tetragonal BeNaAs (P4/nmm, tetragonal) was studied in PBEsol (remark: without LO-TO splitting), where its highest optical phonon frequency at Γ equals 533 cm⁻¹.
tetragonal KRb3Se2 (P-4m2, tetragonal) was studied in PBEsol, where its Debye characteristic temperature from elastic data equals 147.9 K.
rhombohedral Cu2TeI6 (R-3, rhombohedral) was studied in PET-MAD-S 1.6+D3(BJ) (machine-learned potential), where its formation enthalpy equals -0.37 eV per atom.
Within PET-OMat-S (machine-learned potential), VMg3Se4 (P-43m) (remark: without LO-TO splitting) is found to have a highest optical phonon frequency at Γ of 305 cm⁻¹.
Within LDA, AlB2N2P (I-4m2) (remark: doubtful: it includes the strain energy of another functional's geometry) is found to have a formation enthalpy of -0.79 eV per atom.
monoclinic Si2SeS2 (Cc, monoclinic) was studied in revPBE0, where its computed energy gap equals 3.55 eV.
hexagonal Ba3B2Ti3O12 (P-62m, hexagonal) (-0.8% biaxial strain in the (0001) plane) was studied in HISS, where its computed energy gap equals 4.45 eV.
Within PET-OMat-S (machine-learned potential), rhombohedral NiScF6 (R-3, rhombohedral) (remark: without LO-TO splitting) is found to have a highest optical phonon frequency at Γ of 637 cm⁻¹.
Within r2SCAN, Pd4Zn3Al (I4/mmm) is found to have a formation enthalpy of -0.67 eV per atom.
Within PBEsol, orthorhombic Pb2Sn3Si3 (Amm2, orthorhombic) is found to have a lowest optical phonon frequency at Γ (imaginary shown as negative) of 16.67 cm⁻¹.
Ti3Pt3PbSi2 (Imm2) was studied in PBEsol, where its bulk modulus K equals 161 GPa.
Within r2SCAN, rhombohedral Zn3AgCa2 (R-3m, rhombohedral) is found to have a basal-plane ρe-ph at 300 K of 13.74 micro-ohm cm, a phonon-limited resistivity along the c axis at 300 K of 16.86 micro-ohm cm, a λep of 0.403 and an electronic mean free path ℓ at 300 K of 8.946 nm.
Within r2SCAN, monoclinic Al4Mo3Nb (Pm, monoclinic) is found to have an average DOS within approximately ±0.2 eV of the Fermi level of 0.475 states/eV per atom.
rhombohedral Al2InSc4N7 (R3m, rhombohedral) was studied in PET-MAD-S 1.6 (machine-learned potential), where its elastic stiffness coefficient c44 equals 132.3 GPa, its Poisson's ratio νH in the Hill approximation equals 0.224, its polycrystalline longitudinal elastic wave velocity vl equals 8.986 km s⁻¹, its speed of sound (shear waves, polycrystal) equals 5.361 km s⁻¹ and its Debye characteristic temperature from elastic data equals 804.1 K.
tetragonal InZrHf2C (P4/mmm, tetragonal) was studied in SCAN, where its formation enthalpy equals -0.62 eV per atom.
Within PBEsol, LuGaNb2O8 (Cm) is found to have a V/N of 13.6 Å^3/atom.
hexagonal Zn3Pd2Sc (P6/mmm, hexagonal) was studied in r2SCAN, where its ρλ along the c-axis equals 7.480 10⁻¹⁶ Ω m².
trigonal RuNb2TiN4 (P-3m1, trigonal) was studied in PBEsol, where its lowest optical phonon frequency at Γ (imaginary shown as negative) equals 124.8 cm⁻¹, its basal-plane ρe-ph at 300 K equals 68.99 micro-ohm cm, its phonon-limited resistivity along the c axis at 300 K equals 316.5 micro-ohm cm, its λep equals 1.007 and its electronic mean free path ℓ at 300 K equals 1.600 nm.
Within HSE06, trigonal Al2PAs (P3m1, trigonal) (at 0.5 GPa) is found to have a computed direct gap Eg,dir of 2.784 eV.
Within LDA, tetragonal CdPb4Te5 (I4/m, tetragonal) (remark: doubtful: it includes the strain energy of another functional's geometry) is found to have a formation enthalpy of -0.29 eV per atom.
Within HSE06, rhombohedral Ge7STe6 (R-3m, rhombohedral) is found to have a computed direct gap Eg,dir of 0.443 eV.
Within HSE06, HfWNbC3 (I4mm) is found to have a computed energy gap of 0.00 eV.
Within DSH, Sc4YAlN6 (Amm2) is found to have a computed energy gap of 1.40 eV.
Within PBEsol, alpha-RuP4 (P21/c) is found to have a Debye characteristic temperature from elastic data of 624.1 K.
Within r2SCAN, monoclinic Al3GaN4 (C2/m, monoclinic) (at 4 GPa) (remark: without LO-TO splitting) is found to have a highest optical phonon frequency at Γ of 765 cm⁻¹.
Within WC, monoclinic CsRbI2S6 (Pm, monoclinic) (remark: doubtful) is found to have an orientationally averaged effective hole mass (harmonic average) of 1.329 m_0.
Within PBEsol, Pb4CdSTe4 (R-3m) (+2% uniaxial strain along [1-100]) (remark: without LO-TO splitting) is found to have a highest optical phonon frequency at Γ of 184 cm⁻¹.
monoclinic Zn2Au2Cs2Te3Se (Cm, monoclinic) was studied in PBEsol, where its orientationally averaged effective hole mass (harmonic average) equals 0.560 m_0, its isotropic shear modulus μ (Hill approximation) equals 6.33 GPa, its Hill-averaged Young's modulus equals 17.10 GPa, its maximum phonon frequency at Γ (simulation cell) equals 216.7 cm⁻¹, its energy of mixing ΔE_mix (reference states: CsAuZnSe2 and CsAuZnTe2, both in space group Cmme) equals 2.977 meV per atom and its Poisson's ratio νH in the Hill approximation equals 0.350.
rhombohedral ZnMgSe2 (R-3m, rhombohedral) (-3.6% biaxial strain in the (10-10) plane, other dimensions held) was studied in r2SCAN, where its computed energy gap equals 0.78 eV.
tetragonal Al2GaAs3 (I-4m2, tetragonal) (at 3 GPa) was studied in B1WC, where its computed energy gap equals 2.05 eV.
tetragonal NiRh2MgC (P4/mmm, tetragonal) was studied in LDA (VWN), where its average DOS within approximately ±0.2 eV of the Fermi level equals 0.252 states/eV per atom.
Within MS2, rhombohedral NbHfC2 (R3m, rhombohedral) (remark: doubtful: it includes the strain energy of another functional's geometry) is found to have a formation enthalpy of -0.54 eV per atom.